First-principles data

formula & system & theory & remark & result \\
\hline
gaseous SiMe(NEt2) & name: (diethylamido)(methyl)silicon & PBE0-D3(BJ)//ωB97X-D3(BJ) & not checked against measurements & vertical ionization energy 7.69 eV; adiabatic ionization energy 7.20 eV \\
gaseous HNC & name: hydrogen isocyanide & r2SCAN-D4//ωB97X-D3(BJ) & this method's mean absolute error is over its lab check's limit & vertical ionization energy 11.92 eV \\
gaseous SiMe2(NCO) & name: (isocyanato)dimethylsilicon & r2SCAN-D4//ωB97X-D3(BJ) & not checked against measurements & vertical ionization energy 7.71 eV; adiabatic ionization energy 6.62 eV; vertical electron affinity 0.64 eV; adiabatic electron affinity 1.30 eV; anion vertical detachment energy 1.97 eV \\
gaseous BF2Br & name: bromodifluoroborane & CCSD(T)//ωB97X-D3(BJ) & - & vertical ionization energy 11.79 eV; adiabatic ionization energy 11.43 eV \\